Simulation summary

the gas-phase dissociative electron attachment e⁻ + SiO(OH)2 → SiO(OH) + OH⁻ by B2GP-PLYP-D3(BJ)//ωB97X-D3(BJ) (remark: not checked against measurements) → thermochemical threshold energy at 0 K 3.62 eV
the gas-phase dissociative ionization e⁻ + ClNO → NO + Cl⁺ + 2 e⁻ by CCSD(T)//ωB97X-D3(BJ) (remark: not checked against measurements) → thermochemical threshold energy at 0 K 14.43 eV
gas-phase dissociative ionization e⁻ + SiF(NMe2)3 → Si(NMe2)3⁺ + F + 2 e⁻ by B2GP-PLYP-D3(BJ)//ωB97X-D3(BJ) (remark: not checked against measurements) → thermochemical threshold energy at 0 K 11.77 eV
the gas-phase ion-pair formation e⁻ + SnClBr2 → SnBr2⁺ + Cl⁻ + e⁻ by ωB97M-V//ωB97X-D3(BJ) (remark: not checked against measurements) → thermochemical threshold energy at 0 K 7.85 eV